Calculations on an In atom (bonded to 5 O; to 6 O without the defect; 3.69 Å from the defect) at interstitial H (charge -1; as a hydroxyl; nearest metals Zn at 2.3 Å, In at 2.4 Å, In at 2.7 Å, In at 2.8 Å and In at 3.0 Å) in amorphous In-Ga-Zn oxide (In:Ga:Zn = 3:1:2) with LAK on r2SCAN geometries (remark: such values missed their lab check, which had only other elements; a learned potential made the glass; metals trap two of the electrons, and in HSE06 such forms are almost never as stable as charge +1; includes a lasting rearrangement of the glass) yield a ¹¹⁵In C_Q of 147 MHz.
With HSE06 on r2SCAN geometries, we obtain for an In atom (bonded to 5 O at 2.11 to 2.15 Å) in amorphous InGaZnO4 of low density (5.53 g/cm³) (defect-free, quenched sample 6) (remark: such values missed their lab check, which had only other elements; a learned potential made the glass) a ¹¹⁵In C_Q of 197 MHz.